{"compound": "tetragonal ZrTaIr2", "space_group": "P4/mmm", "system": "substitutional Au on the Ir site (Au_Ir), 1 in every 16 substituted", "method": "rMS-RPBEl", "density of states within about 0.4 eV of the Fermi level [states/eV per atom]": 0.725}
{"compound": "La2Zn2In3", "space_group": "P21/m", "system": "Ga substituting for Zn, 1 in 8", "method": "vdW-DF2", "density of states within about 0.4 eV of the Fermi level [states/eV per atom]": 0.493}
{"compound": "cubic TiCr2Mn", "space_group": "F-43m", "method": "r²SCAN", "density of states within about 0.4 eV of the Fermi level [states/eV per atom]": 0.732}
{"compound": "rock-salt indium(III) phosphide", "system": "substitutional W on the In site (W_In), 25% W substitution", "method": "SOGGA", "density of states within about 0.4 eV of the Fermi level [states/eV per atom]": 0.593}
{"compound": "Zr6C5", "space_group": "C2/m", "system": "neutral B interstitial, 33-atom cell", "method": "r²SCAN", "density of states within about 0.4 eV of the Fermi level [states/eV per atom]": 0.243}
{"compound": "TiSn2", "space_group": "Fddd", "system": "neutral Sn vacancy (4-fold site), 36-atom cell", "method": "GGA-PBEsol", "density of states within about 0.4 eV of the Fermi level [states/eV per atom]": 0.796}
{"compound": "rhombohedral Ti2Mo2C3", "space_group": "R-3m", "system": "neutral C monovacancy (V_C) (next to 3 Mo and 3 Ti), 28-atom supercell", "method": "GGA-PBEsol", "density of states within about 0.4 eV of the Fermi level [states/eV per atom]": 0.410}
{"compound": "rhombohedral Mo3S3Br", "space_group": "R-3", "system": "neutral Mo monovacancy (V_Mo), 28-atom supercell", "method": "GGA-PBEsol", "density of states within about 0.4 eV of the Fermi level [states/eV per atom]": 0.451}